Computed values

| Compound | Space group | Case | Functional | Remark | Result | experimental value |
|---|---|---|---|---|---|---|
| SrMgO2 | Pnma | (001) surface, 17.1 Å film | PBE | - | EA 2.83 eV | - |
| ordered W₀.₅Mo₀.₅O₃ | Pmn2₁ | two-dimensional structure, 3 layers | rVV10 | doubtful | EA 6.97 eV | - |
| Ca₂Mn₃O₈ | C2/m | - | PBEsol | - | E_f -2.30 eV/atom | - |
| Al6Sb4AsP | C222 | - | MACE-MPA-0+D3(BJ) (machine-learned potential) | - | volume per atom 26.1 Å³/atom | - |
| β-tin-type InSb | I-4m2 | - | PBEsol+D3(BJ) | - | electronic density of states near the Fermi level (within about 0.2 eV) 0.407 states/eV per atom; Fermi-surface average of vF 12.07 10⁵ m/s | - |
| ZrNbF₆ | Fm-3m | neutral zirconium monovacancy, 32-atom cell, from the pure elements | r2SCAN | doubtful | formation energy 0.29 eV | - |
| Cu2NiSn | P21/m | (010) surface, 6.4 Å film | PBEsol | - | ⟨dNN⟩ 2.551 Å; slab thickness d between the centres of the outermost atoms 4.708 Å; shortest interatomic distance 2.518 Å | - |
| ordered Hg₀.₂₅Zn₀.₇₅S | P-4m2 | sulfur-site bismuth (next to 4 Zn), under +1.2% of biaxial strain in the (001) plane (on the ordered crystal's own axes), 1 in 16 | PBEsol | - | lattice parameter a 3.903 Å; c 11.19 Å; mean distance between the dopant and its 4 nearest neighbours 2.617 Å; relative change in mean atomic volume 2.578 % | - |
| tetragonal germanium disulfide | I-42d | (110) slab, 7.9 Å film | HSE06@PBE | - | calculated Eg (direct) 3.047 eV | - |
| dhcp aluminum | - | (0001) slab, 4.6 Å film | EAM (force field) | - | specific surface energy 0.85 J/m^2 | Al (Fm-3m): mean surface energy = 1.1 J/m² (300 K, approximate) |
| Cd₅ZnP₂BiAs | Amm2 | - | PBEsol | - | Bi–neighbour distance averaged over the 6 closest atoms 2.991 Å | - |
| ordered Ge₀.₄Si₀.₆ | Imm2 | neutral silicon monovacancy (site 1 of 6), 30-atom cell | PBEsol | - | calculated highest occupied to lowest unoccupied eigenvalue gap 0.000 eV | - |
| In₂AlP₃ | I-4m2 | (100) slab, 8.1 Å film | HSE06@PBE | - | calculated Eg (direct) 2.313 eV | - |
| Ge₂SnSiO₈ | P1 | - | RPBE | doubtful: it includes the strain energy of another functional's geometry | E_f -1.70 eV/atom | - |
| potassium phosphide | P6₃/mmc | - | PBE | - | lattice parameter a 5.716 Å; c 10.11 Å; mass density 1.722 g cm⁻³; ⟨dNN⟩ 3.310 Å; shortest interatomic distance 3.300 Å | a = 5.69, c = 10.05 Å (Na3As type) |
| InSc₂AlO₆ | R3 | - | LDA | doubtful | directional harmonic mean hole mass ⟨1/mh*⟩⁻¹ 1.754 mₑ | - |
| GaAlNAs | P3m1 | (11-20) slab, 5.4 Å film | PBE | - | ionization potential (IP) 5.11 eV | - |
| TaVO₅ | P2₁/m | (010) slab, 9.3 Å film | r2SCAN | - | ⟨dNN⟩ 1.787 Å; slab thickness d between the centres of the outermost atoms 8.533 Å; shortest interatomic distance 1.597 Å | - |
| LiAsSe2 | Cc | (010) surface, 8.1 Å film | PBE0@PBE | - | ionization potential (IP) 6.02 eV | - |
| zinc tin nitride | P3m1 | (11-20) slab, 6.8 Å film | PBEsol | - | ⟨dNN⟩ 1.973 Å; slab thickness d between the centres of the outermost atoms 5.124 Å; shortest interatomic distance 1.926 Å | - |
| NiCuAl₂ | Imm2 | (100) slab, 8.2 Å film | PBEsol | doubtful | electronic density of states near the Fermi level (within about 0.2 eV) 0.397 states/eV per atom | - |
| rutile-type calcium bromide | - | - | SCAN | doubtful: it includes the strain energy of another functional's geometry | E_f -2.41 eV/atom | CaBr2 (Pnnm): formation enthalpy = -682.8 kJ/mol |
| 2H-silicon carbide | P6₃mc | (10-10) slab, 10.7 Å film, hydrogen-capped | optB88-vdW | - | ionization potential (IP) 5.06 eV | - |
| ZrSnS₂Se₂ | Pm | - | r2SCAN | - | electronic density of states near the Fermi level (within about 0.2 eV) 0.102 states/eV per atom | - |